formula, case, method, remark, result
an O vacancy in amorphous In-Hf-Zn oxide (In:Hf:Zn = 3:1:2), mean over sites, HISS + transition-state theory with r2SCAN prefactors, "a learned potential made the glass; not checked against measurements; leaves out hops that are too fast for the theory, which lowers the mean", "order of magnitude (log10) of the per-second rate of the vacancy's lowest-barrier move at 250 °C, charge state +2 7.2; order of magnitude (log10) of the per-second rate of the vacancy's lowest-barrier move at 400 °C, charge state +2 8.5"
H at an interstitial site in amorphous In-Ga-Zn oxide (In:Ga:Zn = 1:2:1 at. ratio), mean value over the sites, HISS + transition-state theory with r2SCAN prefactors, "a learned potential made the glass; not checked against measurements; leaves out hops that are too fast for the theory, which lowers the mean", "common logarithm of the proton jump frequency in s⁻¹ from one O to another over the lowest barrier, charge state +1, at 400 °C 6.9"
oxygen vacancy in amorphous In–Ga–Zn–O (In:Ga:Zn = 1:1:2), mean value over the sites, HSE06 (relaxed in HSE06) + transition-state theory with r2SCAN prefactors, a learned potential made the glass; not checked against measurements, "order of magnitude (log10) of the per-second rate of the vacancy's lowest-barrier move at 100 °C, charge state +2 4.2"
interstitial oxygen in amorphous InGaZnO₄ quenched at 3 K/ps, mean value over the sites, DD-PBE0 + transition-state theory with r2SCAN prefactors, a learned potential made the glass; not checked against measurements; it may sooner change its charge at most sites; a lower hop is often missed, "log10 of the lowest-barrier hop rate per second, charge 0, O-O bond passing to another pair of O, at 100 °C -5.4; log10 of the lowest-barrier hop rate per second, charge 0, O-O bond passing to another pair of O, at 250 °C -0.1; log10 of the lowest-barrier hop rate per second, charge 0, O-O bond passing to another pair of O, at 400 °C 2.9"
interstitial H in non-crystalline Ga-Sn oxide of metal ratio Ga:Sn = 1:1, mean value over the sites, HISS + transition-state theory with r2SCAN prefactors, a learned potential made the glass; not checked against measurements; in r2SCAN it would probably ionise first at some sites, "log10(k/s⁻¹) of the lowest-barrier metal-to-metal H hop at 100 °C, q = -1 -4.8; log10(k/s⁻¹) of the lowest-barrier metal-to-metal H hop at 250 °C, q = -1 0.2; log10(k/s⁻¹) of the lowest-barrier metal-to-metal H hop at 400 °C, q = -1 3.0"
chlorine incorporated in place of oxygen in an amorphous Ga-Zn-O network (Ga-to-Zn ratio of 1 to 1), mean value over the sites, r2SCAN + transition-state theory, a learned potential made the glass; not checked against measurements; a lower hop is often missed; one hop doesn't show how mobile it is, "log₁₀(k/s⁻¹) for the lowest-barrier Cl hop to another site, q = +1, 100 °C -6.8; log₁₀(k/s⁻¹) for the lowest-barrier Cl hop to another site, q = +1, 250 °C -1.0; log₁₀(k/s⁻¹) for the lowest-barrier Cl hop to another site, q = +1, 400 °C 2.1"
oxygen vacancy in amorphous In–Sn–Zn–O (In:Sn:Zn = 4:1:1), mean value over the sites, HISS + transition-state theory with r2SCAN prefactors, a learned potential made the glass; not checked against measurements; only 5 of 24 sites gave a value; in r2SCAN it would probably ionise first at most sites; a larger cell would probably lower r2SCAN's barrier at most sites, "order of magnitude (log10) of the per-second rate of the vacancy's lowest-barrier move at 100 °C, charge state 0 -14.8; order of magnitude (log10) of the per-second rate of the vacancy's lowest-barrier move at 250 °C, charge state 0 -6.6; order of magnitude (log10) of the per-second rate of the vacancy's lowest-barrier move at 400 °C, charge state 0 -2.0"
"V_O filled by one H in amorphous Sn-Zn-O, Sn:Zn = 1:2", mean value over the sites, DD-PBE0 + transition-state theory with r2SCAN prefactors, a learned potential made the glass; not checked against measurements, "common logarithm of the jump frequency in s⁻¹, lowest-barrier step from H on a metal to a hydroxyl group, charge +1, 100 °C 0.5; common logarithm of the jump frequency in s⁻¹, lowest-barrier step from H on a metal to a hydroxyl group, charge +1, 250 °C 4.1; common logarithm of the jump frequency in s⁻¹, lowest-barrier step from H on a metal to a hydroxyl group, charge +1, 400 °C 6.2"
interstitial N₂ molecule in amorphous In-Ga-Zn oxide (In:Ga:Zn = 3:1:2), average over sites adjacent to voids, DD-PBE0 + transition-state theory with r2SCAN prefactors, a learned potential made the glass; not checked against measurements; a lower hop is often missed; one hop doesn't show how mobile it is, log10 of the lowest-energy-barrier N₂ hop rate per second at 100 °C (charge 0) -10.4; log10 of the lowest-energy-barrier N₂ hop rate per second at 250 °C (charge 0) -3.9; log10 of the lowest-energy-barrier N₂ hop rate per second at 400 °C (charge 0) -0.3
interstitial F in non-crystalline In-Zn oxide of metal ratio In:Zn = 2:1, mean value over the sites, HSE06 + transition-state theory with r2SCAN prefactors, a learned potential made the glass; not checked against measurements; a lower hop is often missed; one hop doesn't show how mobile it is, "log₁₀(k/s⁻¹) for the lowest-barrier F hop to another site, q = -1, 100 °C -0.4; log₁₀(k/s⁻¹) for the lowest-barrier F hop to another site, q = -1, 250 °C 3.4; log₁₀(k/s⁻¹) for the lowest-barrier F hop to another site, q = -1, 400 °C 5.5"
oxygen vacancy in amorphous In–Al–Zn–O (In:Al:Zn = 3:1:2), mean value over the sites, HSE06 + transition-state theory with r2SCAN prefactors, "a learned potential made the glass; not checked against measurements; leaves out hops that are too fast for the theory, which lowers the mean", "order of magnitude (log10) of the per-second rate of the vacancy's lowest-barrier move at 400 °C, charge state +2 8.0"
interstitial F in non-crystalline In-Zn oxide of metal ratio In:Zn = 5:1, mean value over the sites, r2SCAN + transition-state theory, a learned potential made the glass; not checked against measurements; a lower hop is often missed; one hop doesn't show how mobile it is, "log₁₀(k/s⁻¹) for the lowest-barrier F hop to another site, q = -1, 100 °C -0.4; log₁₀(k/s⁻¹) for the lowest-barrier F hop to another site, q = -1, 250 °C 3.4; log₁₀(k/s⁻¹) for the lowest-barrier F hop to another site, q = -1, 400 °C 5.5"
interstitial H in amorphous In-Sc oxide (In:Sc = 5:1), mean over sites, HSE06 (relaxed in HSE06) + transition-state theory with r2SCAN prefactors, a learned potential made the glass; not checked against measurements; only 4 of 12 sites gave a value; in r2SCAN it would probably ionise first at most sites, "common logarithm of the jump frequency in s⁻¹, lowest-barrier step from H on a metal to a hydroxyl group, charge -1, 100 °C 0.3; common logarithm of the jump frequency in s⁻¹, lowest-barrier step from H on a metal to a hydroxyl group, charge -1, 250 °C 4.0; common logarithm of the jump frequency in s⁻¹, lowest-barrier step from H on a metal to a hydroxyl group, charge -1, 400 °C 6.1"
interstitial Cl in non-crystalline In-Ga oxide of metal ratio In:Ga = 1:2, mean value over the sites, DD-PBE0 + transition-state theory with r2SCAN prefactors, a learned potential made the glass; not checked against measurements; a lower hop is often missed; one hop doesn't show how mobile it is, "log₁₀(k/s⁻¹) for the lowest-barrier Cl hop to another site, q = -1, 100 °C -7.0; log₁₀(k/s⁻¹) for the lowest-barrier Cl hop to another site, q = -1, 250 °C -1.2; log₁₀(k/s⁻¹) for the lowest-barrier Cl hop to another site, q = -1, 400 °C 2.0"
O vacancy in amorphous In2O3 (in cells of 150 atoms), mean value over the sites, DD-PBE0 + transition-state theory with r2SCAN prefactors, "a learned potential made the glass; not checked against measurements; leaves out hops that are too fast for the theory, which lowers the mean", "order of magnitude (log10) of the per-second rate of the vacancy's lowest-barrier move at 100 °C, charge state +2 4.0; order of magnitude (log10) of the per-second rate of the vacancy's lowest-barrier move at 250 °C, charge state +2 6.6; order of magnitude (log10) of the per-second rate of the vacancy's lowest-barrier move at 400 °C, charge state +2 8.0"
H at an interstitial site in amorphous In-Ga-Sn oxide (In:Ga:Sn = 4:1:1 at. ratio), mean value over the sites, HSE06 (relaxed in HSE06) + transition-state theory with r2SCAN prefactors, a learned potential made the glass; not checked against measurements; in r2SCAN it would probably ionise first at most sites, "log10(k/s⁻¹) of the lowest-barrier metal-to-metal H hop at 100 °C, q = -1 2.1; log10(k/s⁻¹) of the lowest-barrier metal-to-metal H hop at 250 °C, q = -1 5.3; log10(k/s⁻¹) of the lowest-barrier metal-to-metal H hop at 400 °C, q = -1 7.1"